Computed values

formula & space group & case & theory & remark & average electron effective mass [m₀] \\
\hline
stannite CdCu2SiTe4 & - & -1.2% biaxial strain in the (110) plane & HSE06 & - & 0.21 \\
tungsten sulfide WS3 & Pbcn, orthorhombic & at 1 GPa & r2SCAN+D3(BJ) & - & 0.37 \\
Sr2Ca2AsBiO & I4mm, tetragonal & - & r²SCAN & - & 0.23 \\
AlNa2BO4 & I-4, tetragonal & - & r²SCAN & - & 0.47 \\
Al3ScS4F4 & P3m1, trigonal & on the lattice of Al3GaS4F4 & LDA & - & 0.97 \\
Zn2PN3 & Cmc21 & - & PBEsol & - & 0.33 \\
sodium lithium strontium phosphide Na2Li2SrP2 & R-3m, rhombohedral & - & PBEsol & - & 0.39 \\
N & P-1, triclinic & +1.5% uniaxial strain along [010], other dimensions held & r2SCAN+D3(BJ) & - & 1.33 \\
Al6Te2Se3S & P3m1, trigonal & +2% biaxial strain in the (0001) plane, other dimensions held & rev-vdW-DF2 & - & 0.42 \\
C7H4F2Se & P21/m, monoclinic & - & r2SCAN+D4 & doubtful & 1.69 \\
C14H8S2 & P21/c, monoclinic & at 8 GPa & HSE06+D3 & - & 1.10 \\
CO2-III & Cmce & at 8 GPa & r2SCAN+D3(BJ) & - & 1.11 \\
ZrP2O6H2 & P-3m1, trigonal & - & HSE06+D3 & - & 1.02 \\
ordered Mg0.5Zn0.5S0.875Se0.125 & P3m1, trigonal & - & GLLB-SC & - & 0.24 \\
ordered Mg0.25Cd0.25Hg0.5Se & R3m, rhombohedral & - & r²SCAN & doubtful: the gap is so narrow that the bands may be inverted & 0.03 \\
lead magnesium selenide Pb2MgSe3 & Immm, orthorhombic & - & HSE06 & - & 0.21 \\